Calculated properties

We ran r2SCAN on dissolved Hf in Ti5Si3 in P63/mcm (rich limits set by the pure elements or spontaneous vacancies, ignoring other compounds) (remark: this method missed its lab check; this route is in doubt) and found that its equilibrium activation energy of diffusion by Ti vacancies, from its most stable site (Ti-rich) is 5.77 eV and its equilibrium activation energy of diffusion by Ti vacancies, from its most stable site (Si-rich) is 4.47 eV.